YZrCu2Al2 (P-6m2) by DFT (PBEsol) => formation energy per atom -0.41 eV/atom
PbGe$_2$Si$_5$ (#8) by HSE06 hybrid DFT => formation energy per atom 0.15 eV/atom
AgCdScSe$_3$ (#8) by r2SCAN+D3(BJ)-ATM => formation energy per atom -0.98 eV/atom
YHfNi (#129) by PET-OMat-S (machine-learned potential) => formation energy per atom -0.34 eV/atom
ZrVBi (#139) by SevenNet-l3i5 (machine-learned potential) => formation energy per atom -0.08 eV/atom
Mg$_3$Pd$_2$Ag$_3$ (#189) by r2SCAN meta-GGA => formation energy per atom -0.36 eV/atom
MgHg3Te4 (P3m1) by TM => formation energy per atom -0.25 eV/atom
Y$_2$ZrN$_2$ (#166) by r2SCAN+D3(BJ) => formation energy per atom -1.57 eV/atom
ScZn$_2$ (#189) by DFT (PBEsol) => formation energy per atom -0.37 eV/atom
LiCd2InTe3Se (Cm) by PET-MAD-S 1.6+D3(BJ) (machine-learned potential) => formation energy per atom -0.72 eV/atom
tetragonal LuNbS₄ (I4₁/a) by r2SCAN meta-GGA => formation energy per atom -1.42 eV/atom
Pt$_7$Al (#225) by OFR2 => formation energy per atom -0.34 eV/atom